interstitial W atom in a-SiC:H with 42% H, charge state +3, E_F at midgap, averaged over the lowest-energy site of each cell by PBEsol on r2SCAN geometries (remark: not checked against measurements; the glass is a bond-switching model; charge or spin leaves the guest in some cells) -> solution energy with respect to elemental bulk W 7.76 eV, solution energy relative to a free tungsten atom -1.39 eV
Mo2C [Pbcn], interstitial V by RPBE on r2SCAN geometries (remark: not checked against measurements) -> V defect formation energy (reference: elemental bulk V) 4.04 eV
amorphous As2Se3 network, one CH4 molecule, most stable site in a single supercell, center 2.63 Å from the nearest unperturbed host atom, shortest guest–host distance d(H–Se) = 2.70 Å by r2SCAN+rVV10 (remark: not checked against measurements; a learned potential made the glass) -> solution energy (relative to the free gas, negative if bound) -0.01 eV, ΔZPE of dissolution 0.06 eV
Ru1 Ti1 [Pm-3m, #221], substitutional In impurity at the Ru site, rich limits from the elemental reference phases or the onset of spontaneous vacancy formation, neglecting secondary compound phases by RPBE on r2SCAN geometries (remark: not checked against measurements) -> heat of solution of bulk indium at the Ru-rich limit 2.28 eV, heat of solution of bulk indium at the Ti-rich limit 0.80 eV
added Co atom in a-Zn2SiO4, charge state +2, E_F at midgap, averaged over the lowest-energy site of each cell by HSE06 on r2SCAN geometries (remark: not checked against measurements; a learned potential made the glass) -> solution energy relative to a free cobalt atom -5.35 eV
N1 Ti2 [P4_2/mnm, #136], He interstitial, most stable site without zero-point energy, He next to 4 Ti and 1 N, He taken from He gas by r²SCAN (remark: not checked against measurements) -> solution energy without ZPE correction 3.13 eV
NbN [P-6m2], Be on N's site, rich limits set by the pure elements or spontaneous vacancies, ignoring other compounds by optB86b-vdW on r2SCAN geometries (remark: not checked against measurements) -> heat of solution of bulk beryllium at the Nb-rich limit 3.25 eV, heat of solution of bulk beryllium at the N-rich limit 5.92 eV
added Ru atom in a-Sc2O3, charge state +3, E_F at midgap, averaged over the lowest-energy site of each cell by r2SCAN+rVV10 on r2SCAN geometries (remark: not checked against measurements; a learned potential made the glass) -> solution energy with respect to elemental bulk Ru 2.72 eV, solution energy relative to a free ruthenium atom -3.95 eV
added Pt atom in a-W50Si20N30, starting positions at the largest voids, after relaxation, mean over sites by PBEsol on r2SCAN geometries (remark: not checked against measurements; a learned potential made the glass) -> solution energy with respect to elemental bulk Pt -0.23 eV
TiTaN2 [I41/amd], Cd on Ta's site, an ordered alloy by optB86b-vdW on r2SCAN geometries (remark: not checked against measurements) -> Cd impurity formation energy, referenced to bulk Cd and bulk Ta 4.01 eV
B2 Zr1 [P6/mmm, #191], Mn interstitial by optB86b-vdW on r2SCAN geometries (remark: not checked against measurements; may not be converged with the cell's size; it pushes an atom of B off its site) -> Mn defect formation energy (reference: elemental bulk Mn) 7.86 eV
Ti3SiC2 [P63/mmc], Hf on Si's site by PBEsol on r2SCAN geometries (remark: not checked against measurements) -> Hf impurity formation energy, referenced to bulk Hf and bulk Si 1.79 eV
OsAl [Pm-3m], Ru on Os's site, rich limits set by the pure elements or spontaneous vacancies, ignoring other compounds by RPBE on r2SCAN geometries (remark: not checked against measurements) -> heat of solution of bulk ruthenium at the Os-rich limit -0.53 eV, heat of solution of bulk ruthenium at the Al-rich limit -1.26 eV
C1 Zr1 [Fm-3m, #225], Os interstitial by RPBE on r2SCAN geometries (remark: not checked against measurements) -> Os defect formation energy (reference: elemental bulk Os) 8.00 eV
HfB2 [P6/mmm], Sn on Hf's site, rich limits set by the pure elements or spontaneous vacancies, ignoring other compounds by PBEsol on r2SCAN geometries (remark: not checked against measurements; may not be converged with the cell's size) -> heat of solution of bulk tin at the Hf-rich limit 7.06 eV, heat of solution of bulk tin at the B-rich limit 3.83 eV
Ni1 Si1 [Pnma, #62], Be interstitial by PBEsol on r2SCAN geometries (remark: not checked against measurements) -> Be defect formation energy (reference: elemental bulk Be) 1.00 eV
Al1 Ni1 [Pm-3m, #221], substitutional Be impurity at the Al site, rich limits from the elemental reference phases or the onset of spontaneous vacancy formation, neglecting secondary compound phases by RPBE on r2SCAN geometries (remark: not checked against measurements) -> heat of solution of bulk beryllium at the Ni-rich limit -0.52 eV, heat of solution of bulk beryllium at the Al-rich limit 0.52 eV
amorphous Na2Si2O5 network, one H2O molecule, most stable site in a single supercell, center 0.79 Å from the nearest unperturbed host atom, shortest guest–host distance d(H–O) = 1.51 Å by r2SCAN on r2SCAN+rVV10 geometries (remark: not checked against measurements; a learned potential made the glass; bonds of the glass change; for the intact gas, which may also react with the glass) -> solution energy (relative to the free gas, negative if bound) -0.96 eV
Sn-atom interstitial in amorphous SiCN:H film material with hydrogen concentration of 21 at.%, charge state q = 0, lowest-energy site per supercell, averaged over supercells by HSE06 on r2SCAN geometries (remark: not checked against measurements; the glass is a bond-switching model; the guest binds to a flaw of the glass in some cells; the glass settled further in some cells) -> solution energy relative to a free tin atom -2.04 eV
Al1 Sc1 [Pm-3m, #221], He bound to the Al vacancy, He adjacent to 8 Sc and 6 Al, E_f(vacancy) included, reference states: He gas for the solute, pure Al for the removed atom by r²SCAN (remark: not checked against measurements) -> solution energy without ZPE correction 2.95 eV, dissolution energy including zero-point vibrational energy 3.00 eV
Ni2Si [Pnma], Os on Ni's site, the lowest of the inequivalent sites, rich limits set by the pure elements or spontaneous vacancies, ignoring other compounds by RPBE on r2SCAN geometries (remark: not checked against measurements) -> heat of solution of bulk osmium at the Ni-rich limit 0.67 eV, heat of solution of bulk osmium at the Si-rich limit -0.10 eV
O2 Ru1 [P4_2/mnm, #136], C bound to the O vacancy, C with 3 Ru neighbors, incl. vacancy formation, μ_C from diamond, μ_O from pure O by RPBE on rescaled r2SCAN geometries (remark: not checked against measurements; run without spin, though r2SCAN would give the crystal moments) -> solution energy without ZPE correction 3.17 eV
Al1 Ru1 [Pm-3m, #221], substitutional Ir impurity at the Ru site, rich limits from the elemental reference phases or the onset of spontaneous vacancy formation, neglecting secondary compound phases by PBEsol on r2SCAN geometries (remark: not checked against measurements) -> heat of solution of bulk iridium at the Ru-rich limit -0.85 eV, heat of solution of bulk iridium at the Al-rich limit -2.10 eV
added Mn atom in a-InGaZnO4, charge state +3, E_F at midgap, averaged over the lowest-energy site of each cell by HSE06 on r2SCAN geometries (remark: not checked against measurements; a learned potential made the glass) -> solution energy relative to a free manganese atom -7.07 eV
Ir1 Si1 [Pnma, #62], substitutional Zr impurity at the Si site, rich limits from the elemental reference phases or the onset of spontaneous vacancy formation, neglecting secondary compound phases by RPBE on r2SCAN geometries (remark: not checked against measurements) -> heat of solution of bulk zirconium at the Ir-rich limit -0.55 eV, heat of solution of bulk zirconium at the Si-rich limit 0.78 eV
C1 N1 Ti2 [I4_1/amd, #141], Pt interstitial, alloy with ordered site occupancies by RPBE on r2SCAN geometries (remark: not checked against measurements; it pushes an atom of N off its site) -> Pt defect formation energy (reference: elemental bulk Pt) 8.56 eV
TiSi [Pnma], interstitial Cr by PBEsol on r2SCAN geometries (remark: not checked against measurements) -> Cr defect formation energy (reference: elemental bulk Cr) 3.92 eV
Al3 Ru2 [I4/mmm, #139], substitutional Be impurity at the Ru site, rich limits from the elemental reference phases or the onset of spontaneous vacancy formation, neglecting secondary compound phases by optB86b-vdW on r2SCAN geometries (remark: not checked against measurements) -> heat of solution of bulk beryllium at the Ru-rich limit 1.89 eV, heat of solution of bulk beryllium at the Al-rich limit 0.21 eV
Si3 Ti5 [P6_3/mcm, #193], substitutional Y impurity at the Ti site, most favorable crystallographically distinct site, rich conditions limited only by the pure elements or spontaneous vacancies, no other intermetallics or compounds included by PBEsol on r2SCAN geometries (remark: not checked against measurements) -> heat of solution of bulk yttrium at the Ti-rich limit 0.84 eV, heat of solution of bulk yttrium at the Si-rich limit -0.50 eV
added Mo atom in a-Ga2O3, charge state +5, E_F at midgap, averaged over the lowest-energy site of each cell by PBEsol on r2SCAN geometries (remark: not checked against measurements; a learned potential made the glass; charge or spin leaves the guest in some cells; this method may prefer other sites) -> solution energy with respect to elemental bulk Mo -2.99 eV, solution energy relative to a free molybdenum atom -10.10 eV
Mo1 Si2 [I4/mmm, #139], substitutional Pd impurity at the Si site, rich limits from the elemental reference phases or the onset of spontaneous vacancy formation, neglecting secondary compound phases by r²SCAN (remark: not checked against measurements; may not be converged with the cell's size) -> heat of solution of bulk palladium at the Mo-rich limit 1.60 eV, heat of solution of bulk palladium at the Si-rich limit 2.31 eV
amorphous Ta3N5 network, one H2 molecule, most stable site in a single supercell, center 2.43 Å from the nearest unperturbed host atom, shortest guest–host distance d(H–N) = 2.11 Å by rev-vdW-DF2 on r2SCAN+rVV10 geometries (remark: not checked against measurements; a learned potential made the glass; for the intact gas, which may also react with the glass) -> solution energy (relative to the free gas, negative if bound) 0.26 eV